Calculated properties

PBEsol run on Hf5TiC2N4 (#12) finished: formation energy = -1.69 eV/atom
LDA run on Y4Al2O (I4/mmm) (remark: doubtful: it includes the strain energy of another functional's geometry) finished: formation energy = -1.13 eV/atom
PBEsol run on Hf2Ni4ZnGa (#164) finished: formation energy = -0.53 eV/atom
PET-OMat-S (machine-learned potential) run on Fe2Co5Ni2Si (#123) finished: formation energy = -0.09 eV/atom
r2SCAN run on Ti5V3C2N2 (#8) finished: formation energy = -1.01 eV/atom
LDA run on Ag4TeO4S (P213) (remark: doubtful: it includes the strain energy of another functional's geometry) finished: formation energy = -0.80 eV/atom
HSE06 run on HfMn2P2 (#139) (remark: doubtful: it includes the strain energy of another functional's geometry) finished: formation energy = -0.19 eV/atom
PBEsol run on ThTlAuSeS2 (#63) finished: formation energy = -1.06 eV/atom
OFR2 run on La12Ag2AuZn6Al3 (#12) (remark: doubtful: it includes the strain energy of another functional's geometry) finished: formation energy = -0.35 eV/atom
PBEsol run on CoPt3Ni3 (#160) finished: formation energy = 0.01 eV/atom
PBEsol run on Pt2Ag3 (P42/m) finished: formation energy = 0.02 eV/atom
r2SCAN run on Sr4ZnHg3O8 (R-3m) finished: formation energy = -1.93 eV/atom
PBEsol run on LaYPdCu (#216) finished: formation energy = -0.43 eV/atom
PET-OMat-S (machine-learned potential) run on MoCo3Si4 (#146) finished: formation energy = -0.43 eV/atom
PBEsol run on Cd2P3I (#15) finished: formation energy = -0.29 eV/atom
r2SCAN run on CaSn2Se3 (C2/m) finished: formation energy = -1.02 eV/atom
r2SCAN run on VMn2As (Fm-3m) finished: formation energy = -0.09 eV/atom
LDA run on SrCaAuAl (#38) (remark: doubtful: it includes the strain energy of another functional's geometry) finished: formation energy = -0.49 eV/atom
SCAN+rVV10 run on Mg3Pd (#194) (remark: doubtful: it includes the strain energy of another functional's geometry) finished: formation energy = -0.48 eV/atom
PET-OMat-S (machine-learned potential) run on Cu4C4N4Se3S (R3m) finished: formation energy = 0.18 eV/atom
PBEsol run on Ba4Ge2O (#11) finished: formation energy = -1.09 eV/atom
LDA run on UPb2 (#65) (remark: doubtful: it includes the strain energy of another functional's geometry) finished: formation energy = 0.33 eV/atom
PBEsol run on MgNbPt2 (#123) finished: formation energy = -0.76 eV/atom
HSE06 run on Cu2InSn (#26) finished: formation energy = 0.01 eV/atom
vdW-DF run on Ta3WMo2 (#123) (remark: doubtful: it includes the strain energy of another functional's geometry) finished: formation energy = -0.14 eV/atom
mBEEF run on CaScSe2 (#166) (remark: doubtful: it includes the strain energy of another functional's geometry) finished: formation energy = -1.88 eV/atom
PBEsol run on Co5Pt2Ni (#160) finished: formation energy = 0.08 eV/atom
HSE06 run on Ti6C2O (#136) (remark: doubtful: it includes the strain energy of another functional's geometry) finished: formation energy = -1.19 eV/atom
HSE06 run on PdNi2Sn (#123) finished: formation energy = -0.30 eV/atom
HSE06 run on Cd4S2TeSe (#82) finished: formation energy = -0.69 eV/atom
r2SCAN run on Ba3Au2In7 (#166) finished: formation energy = -0.55 eV/atom
PBEsol run on KInTe2 (#122) finished: formation energy = -0.61 eV/atom